- TiNbAl$_{4}$ (Pm, #6): PBEsol (remark: doubtful) energy of mixing from TiAl2 and NbAl2 in the Cmmm structure -8.916 meV/atom